VZnHgGa (Pmmm) was studied in r2SCAN+SOC, where its computed E_gap equals 0.00 eV.
Co3AsO8 (R-3m, No. 166) was studied in OFR2, where its N(E) within ~0.4 eV of E_F equals 0.654 states/eV per atom, its electron spin polarization in an energy window around E_F equals -56.00 % and its largest on-site spin moment equals 0.475 μ_B.
Within r²SCAN, Co4PdNi3(010) (C2/m, No. 12) (6.3 Å film) is found to have a N(E) within ~0.2 eV of E_F of 0.886 states/eV per atom, an electron spin polarization in an energy window around E_F of -65.13 % and a largest on-site spin moment of 2.148 μ_B.
Within r2SCAN+SOC, Pd_Pt^0 in PtPdSi (Pnma, No. 62) (24-atom cell) is found to have a N(E) within ~0.4 eV of E_F of 0.183 states/eV per atom.
Within rVV10, V_Sb^0 (site 2 of 7) in InGa6Sb7 (P1, No. 1) (28-atom cell, from the pure elements) (remark: doubtful: it includes the strain energy of another functional's geometry) is found to have a defect formation enthalpy ΔH_f of 1.36 eV.
HfFeRhAl(110) (F-43m, No. 216) (10.8 Å film) was studied in r²SCAN, where its magnetization M equals 0.21 μ_B/atom.
ScPtCu (I4mm, No. 107) was studied in GGA-PBEsol, where its atomic volume equals 15.6 Å³ per atom.
Within N12, Sc3NiZn2(100) (Cmmm, No. 65) (11.6 Å film) is found to have a work function φ of 3.31 eV.
A (010)-oriented slab of diiron carbide (Fe2C) (about 10 Å thick) was studied in PBEsol+DMFT, where its maximum PM-phase persistent d-shell moment equals 2.414 μ_B and its largest instantaneous d-shell magnetic moment equals 2.696 μ_B.
A (111)-oriented slab of tantalum dihydride (TaH2) (about 10 Å thick) was studied in MS-B86bl, where its computed E_gap equals 0.00 eV.
eta-uranic oxide(100) (13.0 Å film) was studied in r²SCAN, where its electron affinity equals 5.20 eV.
Within HSE, Ir4InSe8(001) (F-43m, No. 216) (5.3 Å film) (remark: doubtful: it includes the strain energy of another functional's geometry) is found to have a surface energy per unit area of 0.55 J m⁻².